DFT results

Q: What does r²SCAN+SOC give for TaVPt2Al2 (P-4m2)?
A: The energy of mixing ΔE_mix (reference states: TaPtAl and VPtAl, both in space group F4̄3m) is 14.54 meV atom⁻¹.